First-principles data

1. cubic titanium lead boride Ti₃PbB in Pm-3m, no. 221: r²SCAN bulk modulus 129 GPa
2. monoclinic iron gallium selenide Fe₂Ga₂Se₅ in C2/m, no. 12: r2SCAN+rVV10 bulk modulus 42 GPa